First-principles data

Ca3TeSeS (P3m1)
functional: DFT-HSE06
calculated smallest direct band-gap energy E_g,dir: 3.08 eV
calculated energy gap including spin-orbit interaction: 1.89 eV

rhombohedral BiS6Sc2Y (R3)
functional: DFT-HSE06
calculated smallest direct band-gap energy E_g,dir: 2.73 eV
calculated energy gap including spin-orbit interaction: 2.13 eV
D_calc: 4.12 g cm⁻³

tetragonal CsCuS4W (I-4)
functional: HSE06+D3
calculated smallest direct band-gap energy E_g,dir: 2.95 eV
calculated energy gap including spin-orbit interaction: 2.63 eV
D_calc: 4.80 g cm⁻³
formation energy ΔE_cp relative to the most competing phases: 34 meV atom⁻¹

tetragonal lithium nickel vanadate (P4122)
functional: r2SCAN+U
calculated smallest direct band-gap energy E_g,dir: 2.77 eV

orthorhombic HMgP (Ama2)
functional: HSEsol
calculated smallest direct band-gap energy E_g,dir: 3.02 eV
D_calc: 1.81 g cm⁻³
formation energy ΔE_cp relative to the most competing phases: 37 meV atom⁻¹

Lu3V7SbSiO24 (P1)
functional: DFT-HSE06
calculated smallest direct band-gap energy E_g,dir: 2.53 eV
D_calc: 5.73 g cm⁻³
formation energy ΔE_cp relative to the most competing phases: 132 meV atom⁻¹

monoclinic Cl6Ge2H4PTl (P21)
functional: DFT-HSE06
calculated smallest direct band-gap energy E_g,dir: 4.14 eV

monoclinic GeInSbSi (Cc)
functional: DFT-HSE06
calculated smallest direct band-gap energy E_g,dir: 0.78 eV

Mg2Pt2Sc2O9 (P-3c1)
functional: DFT-HSE06
calculated smallest direct band-gap energy E_g,dir: 4.02 eV
D_calc: 6.75 g cm⁻³
formation energy ΔE_cp relative to the most competing phases: 80 meV atom⁻¹

orthorhombic Ba2Ca2Cl4FH7Sr2 (Pmm2)
functional: DFT-HSE06
calculated smallest direct band-gap energy E_g,dir: 3.32 eV
calculated energy gap including spin-orbit interaction: 3.02 eV

RbKSi2 (I41/acd)
functional: DFT-HSE06
calculated smallest direct band-gap energy E_g,dir: 1.95 eV

tetragonal ordered Mg0.6Hg0.4Se (I-4m2)
functional: DFT-HSE06
calculated smallest direct band-gap energy E_g,dir: 1.45 eV
calculated energy gap including spin-orbit interaction: 1.34 eV

orthorhombic FI6Nb3 (Cmce)
functional: DFT-HSE06
calculated smallest direct band-gap energy E_g,dir: 0.95 eV
calculated energy gap including spin-orbit interaction: 0.97 eV

tetragonal Al2As2MgTe2Zn (P-421m)
functional: DFT-HSE06
calculated smallest direct band-gap energy E_g,dir: 2.45 eV
calculated energy gap including spin-orbit interaction: 2.29 eV

Ca2Mg7As3P3 (P31m)
functional: DFT-HSE06
calculated smallest direct band-gap energy E_g,dir: 1.79 eV

Ca4PrTb3Al4Te16 (P-1)
functional: DFT-HSE06
remark: 4f levels left out
calculated smallest direct band-gap energy E_g,dir: 2.14 eV
calculated energy gap including spin-orbit interaction: 1.78 eV